Computed values

Task: estimate the r²SCAN result for IrSi2Zr2 in P4/mbm.
Answer: average imaginary part of the interband relative permittivity (800–2500 nm) 15

Task: estimate the r²SCAN result for InPaPd6 in P4/mmm.
Answer: average imaginary part of the interband relative permittivity (800–2500 nm) 28

Task: estimate the r²SCAN result for CoCr4V5 in P4/mmm.
Answer: average imaginary part of the interband relative permittivity (800–2500 nm) 26

Task: estimate the r²SCAN result for Ir2Rh in P4/mmm.
Answer: average imaginary part of the interband relative permittivity (800–2500 nm) 58